Computed values

compound	symmetry	method	heat of formation [eV/atom]
K$_{2}$O$_{6}$RuSc	No. 225	MACE-MPA-0 (machine-learned potential)	-1.89
AsIn$_{2}$P	No. 123	PET-MAD-S 1.6 (machine-learned potential)	-0.11
AuIn$_{4}$Ni$_{2}$	No. 166	SevenNet-0 (machine-learned potential)	-0.16
Zn4SnSiO8	P3m1	HSE06	-1.70